Al2NbTaV2 [Imm2, #44] by HSE06 -> near-Fermi-level density of states (DOS, window half-width ≈ 0.4 eV) 0.573 states/eV per atom, max. Γ phonon freq. (computed cell) 532.1 cm-1, formation energy referenced to the Imma phases of TaVAl and NbVAl 1.122 meV atom⁻¹